Calculated properties

| Compound | System | Method | Remark | Result |
|---|---|---|---|---|
| disordered RuO2 layer on Ru(0001), with 3.8 OH per nm² (a model of ruthenium's native oxide) | reaction OH* + BuSH → SBu* + H2O (BuSH = butanethiol), 1.57 nm² cell | rev-vdW-DF2//r2SCAN+rVV10 | not checked against measurements; its electronic state is in doubt; one patch of a glass that a learned potential made | reaction energy (from the separated reactants to the adsorbed products) -1.74 eV |
| bare W(110) surface | reaction [C2H5O]* + Mo(NtBu)2(NMe2)2 → NMe2* + [C2H5O]Mo(NtBu)2(NMe2) (Mo(NtBu)2(NMe2)2 = bis(tert-butylimido)bis(dimethylamido)molybdenum) at a full inhibitor layer of ethanol (bound by EtOH → C2H5O* + ½ H2; 6.7 per nm²), less one molecule per cell,, slab cell with a surface area of 1.48 nm² | optB88-vdW//r2SCAN+rVV10 | not checked against measurements; the reference layer relaxed to a lower form | reaction energy (from the separated reactants to the adsorbed products) -0.06 eV |
| bond scission of adsorbed CFO that gives CF* and O* on copper (111) | - | RPBE//rev-vdW-DF2 | not checked against measurements | reaction energy (each species adsorbed separately) 1.53 eV |
| amorphous SiBCN (hydrogen content 8 at.%, cell composition Si28B24N54C8H10) | reaction B-C + HF → B-F + H-C of one molecule with one B-C bond, one representative reaction site, r(B–C) = 1.78 Å, first shell of attacked B: 3 N + 1 C, of leaving C: 3 B + 1 Si, at 81°, 94° and 122° from the C–B bond | rev-vdW-DF2 on r2SCAN+rVV10 geometries | the same calculation in r2SCAN+rVV10 missed its lab check on reaction energies; the glass is a bond-switching model; this glass's gap and easiest reactions may be those of defects; the molecule splits at another bond first | reaction energy (from the free gas and the empty glass, negative if favourable) 0.07 eV |
| the reaction Ti(N(CH3)2)2(NH3)(Cp)* → Ti(N(CH3)2)2(NH2)(Cp)* + H* on N/Ti-terminated TiN(100) | - | rev-vdW-DF2 | this method puts whole depositions too far uphill | reaction energy (each species adsorbed separately) -0.43 eV |
| the reaction SiFI2* → SiFI* + I* on Ni/Si-terminated NiSi(111) | - | optB88-vdW//rev-vdW-DF2 | not checked against measurements; the surface itself rearranges; an adsorbate has partly split | reaction energy (each species adsorbed separately) -0.61 eV |
| *SiF2I2 → *SiFI2 + *F on CoSi2(111) (Si-terminated) | - | r2SCAN+rVV10//rev-vdW-DF2 | not checked against measurements | reaction energy (each species adsorbed separately) -0.79 eV |
| the reaction BN* → B* + N* on Ru(10-15) | - | rev-vdW-DF2 | not checked against measurements | reaction energy (each species adsorbed separately) 0.13 eV |
| reaction Mo(EtCp)* → Mo* + (EtCp)* on Mo(110) | - | RPBE//rev-vdW-DF2 | this method puts whole depositions too far uphill | reaction energy (each species adsorbed separately) -0.34 eV |
| β-Si3N4(0001) slab with 6.0 NH2 and 6.0 NH surface sites per nm² | reaction N-H* + SiH2Cl2 → N-SiHCl2* + H2 (first ligand exchange), lateral cell size 1.50 nm² | HSE06-D3(BJ)//r2SCAN+rVV10 with a ωB97M-V cluster correction | not checked against measurements; other bonds change too | reaction energy (from the separated reactants to the separated products) -1.07 eV; reaction energy (from the separated reactants to the adsorbed products, before desorption) -1.14 eV; desorption energy of the gaseous product 0.07 eV |
| Mo(NH2)I2* dissociation to MoI2* + NH2* on β-Mo2N(001) (Mo/N termination) | - | rev-vdW-DF2 | this method puts whole depositions too far uphill; the program warned about an electronic state | reaction energy (each species adsorbed separately) 0.38 eV |
| Pt(111) bearing 0.9 terrace F per nm² | etch step *Pt + *F → PtF(g) (the Pt is an adatom, and takes F from the terrace), A = 1.07 nm² per surface cell | rev-vdW-DF2//r2SCAN+rVV10 | not checked against measurements; another form of the site takes a further ligand with no barrier; its electronic state is in doubt | reaction energy (to the adsorbed products, before desorption) -0.97 eV |
| amorphous HfO2 with 6.7 OH/nm² | reaction O-H* + MoO2Cl2 → O-MoO2Cl* + HCl (first ligand exchange), lateral cell area of 1.19 nm² | r2SCAN+rVV10 | not checked against measurements; one patch of a glass that a learned potential made; other bonds change too | reaction energy (from the separated reactants to the separated products) -0.52 eV; reaction energy (from the separated reactants to the adsorbed products, before desorption) -1.11 eV; desorption energy of the gaseous product 0.59 eV |
| HfSiO4 with an amorphous structure | reaction Hf-O + HCl → Hf-Cl + H-O of one molecule with one Hf-O bond, one representative bond of length 2.24 Å between the attacked Hf (bound to 6 O) and the departing O (bound to 1 Si and 2 Hf, at 104° and 127° to the bond) | r2SCAN+rVV10 | this method missed its lab check on reaction energies; a learned potential made the glass; other bonds change too; the search is unsure in glasses with a metal; the molecule splits at another bond first; the attacked bond doesn't fully break | reaction energy (from the free gas and the empty glass, negative if favourable) 0.42 eV |
| the reaction Al(CH3)2* + TaF5* → Al(CH3)2F* + TaF4* on Al-terminated Al3Ta(110) | - | rev-vdW-DF2 | this method puts whole depositions too far uphill | reaction energy (each species adsorbed separately) -0.76 eV |
| elementary step TaBr4* → TaBr3* + Br* on the N-terminated (10-11) surface of ε-phase TaN | - | RPBE//rev-vdW-DF2 | this method puts whole depositions too far uphill | reaction energy (each species adsorbed separately) -0.64 eV |
| non-crystalline SiCN hydrogenated to 39 at.% H (cell formula Si36N22C28H54) | reaction Si-H + HF → Si-F + H2 of one molecule with one Si-H bond, scission of one typical 1.5 Å bond, first shell of attacked Si: 1 H + 1 N + 2 C, of departing H: 1 Si | rev-vdW-DF2 on r2SCAN+rVV10 geometries | the same calculation in r2SCAN+rVV10 missed its lab check on reaction energies; the glass is a bond-switching model | reaction energy (from the free gas and the empty glass, with the by-product removed to the gas, negative if favourable) -1.44 eV |
| amorphous Al2O3 with 7.2 OH/nm² | reaction PH2(tBu) → PH(tBu)* + H* (PH2(tBu) = (tert-butyl)phosphine), slab cell with a surface area of 1.11 nm² | HSE06-D3(BJ)//r2SCAN+rVV10 | not checked against measurements; one patch of a glass that a learned potential made; the slab has a lower form | reaction energy (from the separated reactants to the adsorbed products) 1.26 eV |
| amorphous SiO2 with 4.1 OH/nm² | reaction O-H* + Mo(PhEt)2 → O-Mo(PhEt)(PhEt·H)* (Mo(PhEt)2 = bis(ethylbenzene)molybdenum) at a full inhibitor layer of trimethoxy(propyl)silane (bound by Si(nPr)(OMe)3 + H* → SiC5H13O2* + CH4O; 2.8 per nm²), less one molecule per cell,, slab cell with a surface area of 1.45 nm² | HSE06-D3(BJ)//r2SCAN+rVV10 | not checked against measurements; a spectator ligand has slipped on or left its metal; one patch of a glass that a learned potential made; the slab has a lower form | reaction energy (from the separated reactants to the adsorbed products) 0.47 eV |
| Co(PF2)(PF3)2* → Co(PF3)2* + PF2* on Al/Co-terminated CoAl(110) | - | RPBE//rev-vdW-DF2 | this method puts whole depositions too far uphill; the program warned about an electronic state | reaction energy (each species adsorbed separately) -0.12 eV |
| CH3CH2CH2* dissociation to CH3CHCH2* + H* on Si-terminated IrSi(011) (cell axes ordered b < a < c) | - | rev-vdW-DF2 | not checked against measurements | reaction energy (each species adsorbed separately) 0.40 eV |
| reaction CH* → C* + H* on Si-terminated C54-TiSi2(111) | - | optB88-vdW//rev-vdW-DF2 | not checked against measurements; the surface itself rearranges | reaction energy (each species adsorbed separately) 0.12 eV |
| SiI* + H* → HI* + Si* on the Si-terminated PtSi(011) surface (b < a < c) | - | rev-vdW-DF2 | not checked against measurements | reaction energy (each species adsorbed separately) 1.72 eV |
| Al(CH3)Br2* → Al(CH3)Br* + Br* step on the Al-terminated γ-TiAl(110) slab | - | r2SCAN+rVV10//rev-vdW-DF2 | this method puts whole depositions too far uphill; the slab's lower magnetic state isn't used | reaction energy (each species adsorbed separately) 0.12 eV |